First-principles data

Q: What does DFT (r2SCAN) give for the (110) surface of Fe5Co4 (space group I4/mmm)?
A: The specific surface energy is 2.7 J/m2.

Q: What does DFT (r2SCAN) give for Pt2Mo-type MoNi2 (space group Immm)?
A: The formation energy per atom is 0.0 eV per atom.

Task: estimate the DFT (r2SCAN) result for intermetallic TaPt3 (space group Pmmn).
Answer: formation energy per atom -0.8 eV per atom

Q: What does DFT (r2SCAN) give for Cu2Ga2Te3S (space group C2)?
A: The mass density is 5.68 g/cm³, the signed distance to the hull of all other phases (positive above) is 30 meV atom⁻¹ and the E_coh is 3.31 eV per atom.